The etch step (*O)(*Si)(*SiCl)SiCl + HCl(g) → (*O)(*SiCl)SiCl2 + *SiH (HCl breaking the Si-Si back bond; O inserted in one of its back bonds) on Si(100)-(2×1), with one Cl on each dimer atom (1.18 nm² cell) was studied in transition-state theory on HSE06-D3(BJ)//r2SCAN+rVV10 (remark: r2SCAN+rVV10 missed its lab check on barriers; a lower path may exist), where its log10 of the rate of crossing the barrier in s⁻¹ (from the gas at 1 Torr, per free site, 25 °C) equals -27.7, its log10 of the rate of crossing the barrier in s⁻¹ (from the gas at 1 Torr, per free site, 250 °C) equals -14.4, its log10 of the rate of crossing the barrier in s⁻¹ (from the gas at 1 Torr, per free site, 600 °C) equals -7.2, its log10 of the rate constant of crossing the barrier in s⁻¹ (from the adsorbed state, 25 °C) equals -21.8 and its log10 of the rate constant of crossing the barrier in s⁻¹ (from the adsorbed state, 250 °C) equals -7.7.
Bi on W's site in free-standing monolayer 2H-WSe2 was studied in rev-vdW-DF2 (remark: such values missed their lab check), where its transition level above valence band (-1/-2) equals 1.87 eV, its transition level below conduction band (-1/-2) equals -0.27 eV and its transition level relative to the vacuum level (-1/-2) equals -3.44 eV.
Within PBEsol, Rh self-diffusion along the coincidence interface of Rh(111) with β-Si3N4(0001) (matched at 25:3 surface cells, rotated by 30°, Si3N4 strained by 2% and 2%) (remark: the same calculation in r2SCAN missed its lab check; an idealized interface) is found to have a formation energy of the Rh vacancy of 0.74 eV and a formation energy of the Rh self-interstitial of 1.31 eV.
Within HSE06 on r2SCAN+rVV10 geometries, Y-substituted m-phase Hf₀.₅Zr₀.₅O₂ (P21/c) with an Y cation fraction of 6.25% and a compensating O-vacancy fraction of 1.56% (clamped to the polar phase's (111) plane at +3% biaxial strain, in its own lowest orientation, one quasi-random Hf15Zr15Y2O63 cell) (remark: not checked against measurements) is found to have an energy relative to the polar Pca21 film of -37.6 meV per formula unit.
an enolic acetylacetone molecule adsorbed on a clean In₀.₅Ga₀.₅As(110) slab (coverage 0.69 per nm², intact) was studied in r2SCAN+rVV10 (remark: this method missed its lab check; the alloy is an ordered stand-in), where its adsorption energy (negative if bound) equals -1.09 eV.
Within LAK ΔSCF on r2SCAN geometries, an In atom (neighbours O at 2.16, 2.21, 2.23, 2.24 and 2.37 Å; H at 1.87 Å; nearest metal Ga at 3.12 Å; 1.87 Å from the defect) at interstitial H (charge -1; as H on metal; nearest metals In at 1.9 Å, In at 2.0 Å, Ga at 2.8 Å, Ga at 3.0 Å and In at 3.5 Å) in non-crystalline In–Ga–Zn oxide with [In]:[Ga]:[Zn] = 3:2:1 (remark: not checked against measurements; a learned potential made the glass; the structure isn't a minimum in HSE06; usually not the lowest form at this charge; without the cell's charged background, about 0.2 eV higher per unit of positive charge) is found to have a core-level In 3d binding-energy shift (relative to its element's mean in the defect-free film) of 0.07 eV.
Within PW6B95-D3(BJ)//ωB97X-D3(BJ), the gas-phase addition WOCl4 + SiH4 → WH(SiH3O)Cl4 (remark: not checked against measurements) is found to have a reaction enthalpy at 298 K of 3.2 kJ/mol.
Within transition-state theory on RPBE//r2SCAN+rVV10, the etch step (*Ge)2(*GeH)SiH + Cl2(g) → (*Ge)2SiHCl + *GeHCl (Cl2 breaking the Si-Ge dimer bond) on Si0.5Ge0.5(100)-(2×1), with one H on each dimer atom (at a site where one Si atom starts bonded to H at 1.49, Ge at 2.38, Ge at 2.39, Ge at 2.44 Å, 1.22 nm² cell) (remark: r2SCAN+rVV10 missed its lab check on barriers; a lower path may exist; one random arrangement of the alloy) is found to have a log10 of the rate of crossing the barrier in s⁻¹ (from the gas at 1 Torr, per free site, 25 °C) of -5.4, a log10 of the rate of crossing the barrier in s⁻¹ (from the gas at 1 Torr, per free site, 250 °C) of -1.8 and a log10 of the rate of crossing the barrier in s⁻¹ (from the gas at 1 Torr, per free site, 600 °C) of 0.3.